First-principles data

When ScTiCu4In2 (P4/mmm) is calculated with OFR2, the volume is 15.2 Å³ per atom.

We ran GFN1-xTB (tight binding) on Sn2Si2CGe3 (Amm2) and found that its highest zone-centre vibration of the computed cell is 503.4 cm⁻¹.

We ran HSE06 on MgCd (P4/mmm) (lattice fixed to that of PdCd) and found that its calculated band gap is 0.00 eV.

When CsCl-type RuSi (Pm-3m) is calculated with LDA, the density of states within about 0.2 eV of the Fermi level is 0.131 states/eV per atom.

When ScIn2Al (P4/mmm) is calculated with PBEsol, the bulk modulus is 73 GPa.

We ran HSE06+D3(BJ) on In2Ga2Se3Te (Cm) ((100)-plane biaxial strain: +2%, cell clamped out of plane) (remark: without LO-TO splitting) and found that its highest zone-center phonon frequency is 287 cm⁻¹.

When TiRhCuSi2 (I-4m2) is calculated with PBEsol, the formation energy is -0.61 eV per atom.

When NiAsTe (Pmn21) is calculated with SevenNet-l3i5 (machine-learned potential) (remark: without LO-TO splitting), the highest zone-center phonon frequency is 231 cm⁻¹.

We ran r²SCAN+D3(BJ) on γ-InSe (R3m) and found that its volume is 29.6 Å³ per atom.

We ran optB88-vdW on Ca2Fe4B4ON (Cmmm) and found that its density of states within about 0.4 eV of the Fermi level is 0.445 states/eV per atom, its spin polarisation near the Fermi level is -36.51 % and its largest spin moment on one atom is 1.354 μB.

We ran HSE06+BSE on Na2SrPbCl6 (R3) (shear strain of +3.38% between the [11-20] and [1-100] directions) and found that its binding energy of the lowest direct exciton is 1.073 eV, its energy of the lowest bright exciton is 4.311 eV and its refractive index at 589 nm with excitons is 1.962.

We ran MS1 on Li2TaBiO6 (R3) (+1% biaxial strain in the (0001) plane) and found that its volume is 11.2 Å³ per atom.